First-principles data

| formula | symmetry | case | theory | remark | result |
|---|---|---|---|---|---|
| IGZO (ZnInGaO4) | R3m | substitutional tungsten on the zinc site | r²SCAN with HSE06 band edges | further charges may be stable | no. of unpaired electrons for defect charge +4 0.00; no. of unpaired electrons for defect charge +3 1 |
| SrIn1.75Y0.25O4 | Pnma | random mixed crystal | r2SCAN | - | E_mix 7.4 meV/atom; Ω (regular solution model) 0.238 eV per shared site; theoretical density 6.60 g/cm3; volume in excess of the Vegard's law prediction 0.1 % |
| 3C-SiC | F-43m | Mo on Si's site | HSE06 | - | zero-phonon line energy E_ZPL for capture of a hole by the defect with charge 0 1.29 eV; relaxation energy for hole capture in charge state 0 0.31 eV; average phonon energy for hole capture in charge state 0 92 meV; lower bound on the Huang–Rhys factor S for hole capture in charge state 0 3.4; classical barrier for nonradiative hole capture in charge state 0 0.79 eV; peak emission energy Eem for hole capture at charge 0 (if radiative) 0.98 eV |
| beta-trisilicon tetranitride | P63/m | complex of substitutional carbon on the silicon site and substitutional carbon on the nitrogen site | HSE06 | - | metastable E(1-/2-) - E_VBM 4.83 eV; metastable E_CBM - E(1-/2-) 0.94 eV; metastable E(2-/3-) - E_VBM 4.59 eV; metastable E_CBM - E(2-/3-) 1.18 eV |
| CuMg2AlSe4 | I-42m | (001) surface, ending in half a plane of Mg over 2 Se, from the bulk band edges | r2SCAN | - | ionization potential (IP) 6.48 eV |
| barium bromosilicate (Ba5SiO4Br6) | C2/c | (001)-oriented surface, outermost layer a half layer of Br, subsurface Ba, from the bulk band edges | HSE06 | - | CBM depth below vacuum 0.46 eV |
| yttrium oxide fluoride (YOF) | P21/c | (111)-oriented surface, outermost layer F, subsurface O, from the bulk band edges | HSE06 | - | ionization potential (IP) 7.34 eV |
| Ca2ZnN2 | I4/mmm | Zn vacancy | r²SCAN with HSE06 band edges | - | no. of unpaired electrons for defect charge +3 1; no. of unpaired electrons for defect charge +2 2; no. of unpaired electrons for defect charge +1 1; no. of unpaired electrons for defect charge 0 0.00; no. of unpaired electrons for defect charge -2 0.00 |